Calculations on AsFeGe2Ni2 (No. 62) with PBEsol yield a bulk modulus B_0 of 164 GPa.
With PBEsol+DMFT at 600 K with a fixed double counting, paramagnetic, we obtain for CoNa2Sn5 (No. 5) (double counting: fixed, bands: pbesol, kelvin: 600) a DMFT spectral gap in the paramagnetic state of 0.0 eV, a ratio of the DMFT effective mass to the band mass of 1.32, a linear specific-heat coefficient γ (DMFT, per f.u.) of 11.7 mJ/(mol K²), a maximum persistent local moment μ_loc (one Cartesian component, paramagnetic DMFT) of 0.42 μB and a highest DMFT-calculated instantaneous local moment along the quantization axis of 1.42 μB.
With r2SCAN, we obtain for Sc3SiS2 (Immm) a formation energy from the elements of -1.70 eV/atom.
With r2SCAN, we obtain for AlTi2V (No. 225) a largest atomic magnetic moment of 1.95 μB, a net magnetization of 0.32 T, a spin polarization ratio at the Fermi energy (absolute value) of 30 % and an energy by which FM order is favored over the best competing order of 146 meV per magnetic atom.